Computed values

## a bilayer of α-In2Se3-type Ga2S3 (fourfold side down) on α-In2Se3-type Ga2S3 (fourfold side up) with its upper layer shifted 5/12 of the cell's long diagonal from AcBbA AbBcA stacking, sites lettered from the bottom, anions in capitals, AcBbA BcCaB is at 1/3
r²SCAN+rVV10 results
remark: not checked against measurements
stacking energy relative to AcBbA BcCaB: 7.57 meV per unit cell
interlayer separation measured between the facing planes of atoms: 3.242 Å
electrostatic potential difference (vacuum above minus vacuum below): -2.2 mV

## a bilayer of α-In2Se3 (fourfold side down) on α-In2Se3 (fourfold side up) in AcBbA AbBcA stacking, sites lettered from the bottom, anions in capitals
HSE06-D3(BJ) on r²SCAN+rVV10 geometries results
remark: not checked against measurements; a layer's own planes slip at some shifts, so it may keep its form only by symmetry; sensitive to the layer spacing, which this method didn't relax
stacking energy relative to AcBbA BcCaB: 144.26 meV per unit cell

## a bilayer of α-In2Se3-type Ga2Se3 (fourfold side down) on α-In2Se3-type Ga2Se3 (fourfold side up) midway between AcBbA BcCaB and AcBbA CaAbC stacking, sites lettered from the bottom, anions in capitals
r²SCAN+rVV10 results
remark: not checked against measurements
stacking energy relative to AcBbA BcCaB: 15.13 meV per unit cell
interlayer separation measured between the facing planes of atoms: 3.425 Å